First-principles data

RPBE//r2SCAN+rVV10 run on HfO2(001) in the monoclinic phase, hydroxylated with 7.6 bridge-site OH per nm², etch step *Hf + *OH + HF(g) + NH3(g) → *Hf-F + H2O(g) + NH3(g) (HF turning OH into H2O, with NH3 as the proton's relay), A = 1.06 nm² per surface cell (remark: not checked against measurements; a barrierless path may exist; a better way to the gas may need less; a higher saddle may lie on the way; the saddle covers only a later part of the step) finished: overall activation barrier including product desorption (maximum energy increase from any state to a subsequent one) = 0.89 eV
rev-vdW-DF2 run on hydroxylated (-111) face of monoclinic-phase ZrO2 with bridge-bonded OH at an areal density of 4.5 nm⁻², band of the Zr-O stretch of O bonded to Mo and Zr (mixed with the antisymmetric Zr-O stretch of O bonded to Mo and three Zr; Mo-O stretch of O bonded to Mo and three Zr; one mode per cell) at the reacting site after the step O-H* + MoO2Cl2 → O-MoO2Cl* + HCl, A_cell = 1.3 nm² (remark: such values missed their lab check in r2SCAN+rVV10; the product may have lower forms; less sure, as it couples to atoms that were held) finished: wave number (harmonic) = 480 cm-1
HISS run on diamond cubic silicon (Fd-3m), (Si_i–Bi_Si) defect complex, spin-polarized, total moment 0 μB at charge state +1 and 1 μB at charge state 0, not the lowest-energy structure but a metastable one at charge state 0 (remark: such values missed their lab check) finished: Franck–Condon relaxation energy in charge state +1 after a vertical transition from charge state 0 = 0.08 eV, HR factor, q = +1, starting at the q = 0 geometry = 3.8, accepting-mode phonon energy ħΩ for charge state +1, along the +1/0 configuration coordinate = 21 meV, Franck–Condon relaxation energy in charge state 0 after a vertical transition from charge state +1 = 0.07 eV, HR factor, q = 0, starting at the q = +1 geometry = 3.6, accepting-mode phonon energy ħΩ for charge state 0, along the +1/0 configuration coordinate = 20 meV
HSE06-D3(BJ)//r2SCAN+rVV10 run on α-cristobalite SiO2(101) with 4.9 single silanols per nm², reaction O-AlMe2* + AcOH → O-AlMe(OAc)* + CH4 (co-reactant's ligand exchange; following O-H* + AlMe3 → O-AlMe2* + CH4; the grafted Al is bonded to one O and one OH of the surface), 1.63 nm² cell (remark: not checked against measurements; includes a rearrangement of the surface) finished: reactant E_ad (negative for exothermic adsorption) = -1.00 eV
RPBE-D3//r2SCAN+rVV10 run on SiH3(NMe2) adsorbed on β-Si3N4(0001) with 6.0 Cl and 6.0 NH per nm², non-dissociative adsorption, θ = 0.67 nm⁻² (remark: not checked against measurements) finished: E_slab+ads − E_slab − E_ads,free = -0.32 eV
r2SCAN run on alpha-alumina (R-3c), (V_O–C_O) defect complex, spin-polarized, total moment 1 μB at charge state +1 and 0 μB at charge state 0, not the lowest-energy structure but a metastable one at charge state +1 (remark: this method missed its lab check) finished: (+1/0) thermodynamic transition level above the valence band edge = 3.28 eV, donor ionization energy (+1/0) = 3.87 eV
DD-PBE0 on HSE06 geometries run on wurtzite aluminum nitride, (V_Al–Y_Al) defect complex, charge q = -1, electron spin 1, symmetry ≈ Cs finished: combined contribution of all aluminum atoms to the net spin magnetisation = 0.01 electrons, combined contribution of all nitrogen atoms to the net spin magnetisation = 1.98 electrons, combined contribution of all yttrium atoms to the net spin magnetisation = 0.01 electrons
HSE06 + one-dimensional multiphonon theory run on wurtzite gallium nitride, (V_N–Al_Ga) defect complex, total magnetic moment 0 μB for q = +3 and 1 μB for q = +2 (remark: one charge is never the lowest (negative U); the pair isn't bound at some charges; other routes probably dominate; the repulsion is overstated; depends on where the coupling is taken; such values missed their lab check badly, and real capture can be far faster) finished: direct multiphonon hole capture cross-section at 300 K, charge state +2 = 8.6e-22 cm², direct multiphonon hole capture cross-section at 150 K, charge state +2 = 3.9e-23 cm², direct multiphonon hole capture cross-section at 450 K, charge state +2 = 3.4e-21 cm², C_p (300 K, direct multiphonon capture, defect charge q = +2 before capture) = 8.6e-15 cm³/s, apparent activation energy E_σ for hole capture at charge +2, from the cross-section near 300 K = 0.10 eV